Calculated properties

Compound	Symmetry	System	Functional	Remark	Result
reaction Ru(acac)2(CO)2(g) + 25/2 O2(g) → Ru(s) + 12 CO2(g) + 7 H2O(g)	-	acac: acetylacetonate	CCSD(T) with measured sublimation enthalpies	-	heat of reaction at 298 K (ΔH) -55.53 eV
Al(CH3CH(CH2)CH3)(EtCp) adsorbed on Al/Co-terminated CoAl(110)	-	-	rev-vdW-DF2	the program warned about an electronic state	shortest Al-Co distance (adsorbate Al, surface Co) 2.44 Å; minimum Al(ads)-Al(surf) bond distance 2.55 Å; shortest C-Co distance (adsorbate C, surface Co) 2.07 Å; shortest C-Al distance (adsorbate C, surface Al) 2.23 Å; maximum Al-C bond length within the adsorbate 2.24 Å; maximum C-C bond length within the adsorbate 1.54 Å
Si$_{0.5}$Ge$_{0.5}$(100) (2×1) reconstruction with one H on each atom of the dimers	-	etch step (*Ge)(*GeH)(*Si)SiH + H2O(g) → (*Ge)(*GeH)(*Si)Si(OH) + H2(g) (H2O replacing H), initial bond lengths at one Si site: Si–H 1.49 Å, Si–Si 2.36 Å, Si–Ge 2.40 and 2.45 Å, cell area 1.22 nm²	RPBE//r2SCAN+rVV10	not checked against measurements; one random arrangement of the alloy	pre-reaction adsorption energy, negative for a bound state 0.12 eV; net reaction energy including product desorption, relative to the separated reactants -0.41 eV; reaction energy before product desorption, relative to the separated reactants -0.36 eV; energy to desorb the gaseous product -0.05 eV
diamond cubic silicon	Fd$\bar{3}$m	substitutional B impurity neighboring a substitutional Ga impurity, charge -1, spin 1/2, about C3v symmetry, nucleus: Si with 1 B at 2.05 Å and 3 Si at 2.39 to 2.40 Å, 2.05 Å from the atom with the most spin, mean of 3 alike	DD-PBE0 on HSE06 geometries	probably depends on the cell's size	local spin population from Voronoi analysis 0.015 electrons
Ga$_2$O$_3$ glass	-	reaction Ga-O + H2O → Ga-OH + H-O of one molecule with one Ga-O bond, for one representative 1.82 Å Ga–O bond, attacked Ga coordinated by 4 O, leaving O by 3 Ga, at 119° and 133° to the breaking bond	r2SCAN on r2SCAN+rVV10 geometries	not checked against measurements; a learned potential made the glass; other bonds change too; the search is unsure in glasses with a metal	reactant complex energy with respect to the isolated molecule and the empty glass -0.59 eV
hydrogen interstitial defect in amorphous In-Ga-Zn oxide of metal composition In:Ga:Zn = 1:2:1	-	site-averaged value	DD-PBE0	a learned potential made the glass; not checked against measurements; only 14 of 32 sites gave a value; in r2SCAN it would probably ionise first at some sites; a larger cell would probably lower r2SCAN's barrier at some sites	lowest E$_b$, metal-bound H → OH, single hop, charge -1 1.24 eV
third transition state in the aqueous cleavage of the Si-O bond of Si(OH)3-OAs(OH)2 (a cluster model of arsenic-doped oxide) by water	-	3 further explicit waters, in pure water, associative path; at this point: Si-O breaks and H transfer	ωB97M-V/SMD//B3LYP-D4	-	Wiberg bond index (WBI) for the Si-O bond to the departing group 0.45; IAO-derived charge of the silicon center 1.85 e; q$_{IAO}$(leaving O) -0.86 e
V_N defect in the interface region of Si$_3$N$_4$ on Si(111)	-	a-Si$_3$N$_4$ side, 1.2 Å from interface 2, site with 3 Si nearest neighbors	r²SCAN	one site in one model; the same calculation in HSE06 missed its lab check	Fermi energy relative to the Si VBM at which charge states +1 and 0 are equally stable 0.12 eV; Fermi energy relative to the Si VBM at which charge states 0 and -1 are equally stable 0.76 eV
CoCl$_2$···CH$_3$ pre-reaction complex for gas-phase abstraction leading to CoCl + CH$_3$Cl	-	spin triplet	ωB97X-D3(BJ)	spin-contaminated	entropy minus the summed entropies of the isolated reactants, all at 1 bar and 298 K -125.0 J/(mol K); r(Co–C) for the extra bond linking the two reactants 1.98 Å; bond order (Mayer) of the additional Co···C bonding interaction between the reactants 0.83; net charge of the first reactant fragment from Hirshfeld population analysis -0.12 e; net spin population on the first reactant fragment 2.34
a-Al$_2$O$_3$ with an OH site density of 7.2 sites/nm²	-	tricarbonyl(cycloheptatriene)molybdenum adsorbed on a full inhibitor layer of (dimethylamino)trimethylsilane (bound by SiMe3(NMe2) + H* → SiC3H9* + C2H7N; 2.7 per nm²), less one molecule per cell,, 1.11 nm² supercell, gas pressure 10 Pa	transition-state theory on HSE06-D3(BJ)//r2SCAN+rVV10	not checked against measurements; one patch of a glass that a learned potential made; the slab has a lower form; with estimated vibrations	log10(θ) at adsorption-desorption equilibrium for the intact molecule, 250 °C, reactions ignored -6.2
nitrided SiO$_2$/4H-SiC(11$\bar{2}$0)	-	Si atom (bonded to 4 O at 1.61 to 1.62 Å; 5.6 Å into the amorphous SiO2 from the interface) in a stack	HSE06	one small model of the interface	ground-state intrinsic atomic orbital charge q$_{IAO}$ of Si 1.84 e
clean Si(001)-(2×1) with its surface layer replaced by As	-	reaction N (adatom) + As (top layer) → N (top layer) + As (adatom) (an adatom's exchange into the top layer), cell cross-section 2.36 nm² parallel to the surface	transition-state theory on r2SCAN+rVV10	not checked against measurements	log10 k$_{int}$ (k$_{int}$ in s⁻¹, from an intermediate) at 400 °C 8.1; log10 k$_{int}$ (k$_{int}$ in s⁻¹, from an intermediate) at 600 °C 9.2; log10 k$_{int}$ (k$_{int}$ in s⁻¹, from an intermediate) at 800 °C 9.8; log10 k$_{int}$ (k$_{int}$ in s⁻¹, from an intermediate) at 1000 °C 10.3
bare W(110)	-	reaction Mo(C6H6)2 → C12H11Mo* + H* (by C-H scission) at a full inhibitor layer of (dimethylamino)trimethylsilane (bound by SiMe3(NMe2) → SiC5H14N* + ½ H2; 2.0 per nm²), 1.48 nm² cell	r2SCAN+rVV10	the inhibitors move aside, over an unknown barrier	QTAIM charge of the reacting W atom at the transition state 0.23 e; QTAIM charge of the reacting C atom at the transition state -0.28 e; QTAIM charge of the reacting H atom at the transition state -0.11 e
Si_2O≡Si dangling bond near the Si(001)/SiO$_2$ interface	-	1.2 Å into the Si from interface 1, total charge 0, reaction: Si• + H2S → Si-SH + H	LC-ωPBE + transition-state theory with a kT/h prefactor	one path at one site in one model; the bonds that change differ from those named; the released atom ends up bonded, not free; not checked against measurements	log10 of the ZPE-corrected reverse rate constant in s⁻¹ at 125 °C -3.9; log10 of the ZPE-corrected reverse rate constant in s⁻¹ at 400 °C 3.2
CH$_2$NCH$_2$* dissociation to CH$_2$NCH* and H* on Mo/Si-terminated t-MoSi$_2$(110)	-	-	rev-vdW-DF2	this method missed its lab check	E$_a$ from the adsorbed reactant 0.56 eV
cubic boron arsenide	-	Mg at the B position, defect charge -1, concentration 1e20 cm⁻³, carrier-phonon scattering not included	HSE06 (partly with r2SCAN force constants) + T-matrix and Boltzmann transport	the same calculation in r2SCAN missed its lab check on dopants that give free carriers	average phonon-defect scattering rate at 1.5 THz due to the mass difference only 0.0071 ns⁻¹; average phonon-defect scattering rate at 2 THz due to the mass difference only 0.024 ns⁻¹; average phonon-defect scattering rate at 3 THz due to the mass difference only 0.15 ns⁻¹; average phonon-defect scattering rate at 4 THz due to the mass difference only 0.75 ns⁻¹; average phonon-defect scattering rate at 6 THz due to the mass difference only 2.0 ns⁻¹; average phonon-defect scattering rate at 8 THz due to the mass difference only 0.52 ns⁻¹